Calculated properties

[r²SCAN] Ti2S (Pnnm), anion: S: hydrolysis energy (forming H2S) = -1.85 eV per H₂O